Within r2SCAN, the nickel molybdenum oxide NiMo2O7 in P21, no. 4 is found to have an enthalpy of formation of -1.85 eV per atom.

Within PBE, the Sc-Cu-In compound Sc4CuIn3 in Im-3m, no. 229 is found to have an enthalpy of formation of -0.36 eV per atom.

CsBaBi in P4/nmm was studied in r²SCAN+rVV10, where its enthalpy of formation equals -0.89 eV per atom.

Within r²SCAN+rVV10, RbRh(SO4)2 in C2/m, no. 12 is found to have an enthalpy of formation of -1.53 eV per atom.

the gadolinium tungsten phosphide GdWP in P-62m, no. 189 was studied in r2SCAN, where its enthalpy of formation equals -0.51 eV per atom.

WOs8Pd in Amm2 was studied in r2SCAN, where its enthalpy of formation equals 0.03 eV per atom.

B28O41Cl2 in C2, no. 5 was studied in r²SCAN+rVV10, where its enthalpy of formation equals -2.50 eV per atom.

La2Co2GaSi in P4mm was studied in r2SCAN, where its enthalpy of formation equals -0.52 eV per atom.

Within r2SCAN, TiFeSi in Pnma is found to have an enthalpy of formation of -0.60 eV per atom.

the cesium gold chloride Cs4Au3Cl in Im-3m, no. 229 was studied in PBE, where its enthalpy of formation equals -0.72 eV per atom.

the magnesium vanadium oxide MgV8O9 in Pmmn, no. 59 was studied in r2SCAN, where its enthalpy of formation equals -2.30 eV per atom.

the tantalum rhenium boride Ta2ReB6 in P-6m2, no. 187 was studied in PBE, where its enthalpy of formation equals -0.55 eV per atom.

Within PBE, the chromium tantalum oxide CrTa3O6 in P63/mcm, no. 193 is found to have an enthalpy of formation of -2.20 eV per atom.

cooperite (PtS) was studied in HSE06+D3, where its enthalpy of formation equals -0.57 eV per atom. When PtS (P42/mmc) is measured, the formation enthalpy is -81.6 kJ/mol (cooperite).

2H-BaNiO3 in P63/mmc, no. 194 was studied in PBE, where its enthalpy of formation equals -1.69 eV per atom.

Within r2SCAN, ScMgCuHg in P4/nmm (no spin) is found to have an enthalpy of formation of -0.31 eV per atom.

Within r2SCAN, CdSi2As2 in P1, no. 1 is found to have an enthalpy of formation of -0.10 eV per atom.

AgAuF7 in Imma was studied in PBE, where its enthalpy of formation equals -1.00 eV per atom.

the indium sulfide In3S4 in Fd-3m, no. 227 (without spin polarization) was studied in r2SCAN, where its enthalpy of formation equals -0.68 eV per atom.

Within r2SCAN, ThB6 in Pm-3m (no spin) is found to have an enthalpy of formation of -0.53 eV per atom. In experiments on ThB6 (cubic, D2_1 type, Pm-3m), the formation enthalpy is -66 kcal/mol, or -0.409 eV/atom (298 K).

Sr2LuSbO6 in R-3, no. 148 was studied in r2SCAN, where its enthalpy of formation equals -2.95 eV per atom.

the hafnium titanium oxide HfTi2O6 in C2/m, no. 12 was studied in r²SCANh, where its enthalpy of formation equals -3.46 eV per atom.

V4Mo3Sn in Im-3m was studied in PBE, where its enthalpy of formation equals -0.04 eV per atom.

Within r2SCAN, NaPt4Si4 in I422 is found to have an enthalpy of formation of -0.74 eV per atom.